r²SCAN gives Co<sub>2</sub>ZrSi<sub>2</sub> (space group I4/mmm, no. 139) a volume of 13.3 Å³ per atom.
GGA-PBEsol gives Li2ScTa (space group Pmm2) (+1.5% uniaxial strain along [100]) a volume of 18.8 Å³ per atom.
GGA-PBEsol gives K<sub>2</sub>Sn<sub>2</sub>Se<sub>5</sub> (space group C2/c, no. 15) (-1% biaxial strain in the (010) plane) a mean electron mass of 0.21 electron masses.
RPBE gives Al<sub>3</sub>AsSb<sub>2</sub> (space group Imm2, no. 44) a bulk modulus of 51 GPa.
r2SCAN0 predicts that HfSiC<sub>2</sub> (space group P3m1, no. 156) has a computed smallest direct gap of 2.967 eV.
GGA-PBEsol gives Ge3Sn2SiN8 (space group Pm) (+2% uniaxial strain along [100]) a mean electron mass of 0.23 electron masses.
GGA-PBE predicts that MgSnO<sub>2</sub> (space group Ama2, no. 40) (on the lattice of MgZnO2) has a mean distance to the nearest neighbour of 1.974 Å and a mean distance from the Sn site to its 4 nearest neighbours of 2.214 Å.
DFT-LDA gives WMoN<sub>2</sub> (space group Pmm2, no. 25) (+1.5% shear strain between [001] and [100]) a density of states within about 0.2 eV of the Fermi level of 0.517 states/eV per atom.